Calculated properties

compound	case	theory	remark	result
F-terminated Si(110) (one F per surface Si atom)	etch step (*Si)(*SiF)2SiF + F2(g) → (*SiF)2SiF2 + *SiF (F2 breaking the Si-Si back bond), simulation cell of 1.25 nm²	r²SCAN+rVV10	-	product Si–F bond length (shorter of the two newly formed bonds) 1.59 angstrom; interatomic distance of the longer newly formed Si-F bond in the product 1.64 angstrom
4H-SiC(0001) with a single hydrogen atom chemisorbed on each first-layer Si atom	etch step (*C)3Si• + HF(g) → (*C)3SiF + H(g) (the dangling bond taking F from HF), simulation cell of 0.98 nm²	r²SCAN+rVV10	on the hexagonally stacked one of this polytype's two terraces	length of the new silicon–fluorine bond in the reaction product 1.61 angstrom
Si0.5Ge0.5(100)-(2×1) with one F per dimer atom	etch step (*Ge)2(*GeF)SiF + F(g) → (*Ge)(*GeF)SiF2 + *Ge• (F• breaking the Si-Ge back bond, from the Si side), four-coordinate silicon site, initial bond distances 1.59 Å to fluorine and 2.38, 2.39 and 2.46 Å to germanium, 1.22 nm² cell	r²SCAN+rVV10	its electronic state is in doubt; one random arrangement of the alloy	r(Si–F) for the newly formed bond, product 1.58 angstrom
β-phase Si3N4 (0001) surface functionalized with fluorine at 6.0 atoms/nm² and NH at 6.0 groups/nm²	etch step (*N)2(*NH)SiF + HF(g) + NH3(g) → (*N)(*NH)SiF2 + *NH + NH3(g) (HF breaking the Si-N back bond (to *N), with NH3 as the proton's relay), simulation cell of 1.50 nm²	r²SCAN+rVV10	the product has a lower form	length of the new silicon–fluorine bond in the reaction product 1.59 angstrom; length of the new nitrogen–hydrogen bond in the reaction product 1.01 angstrom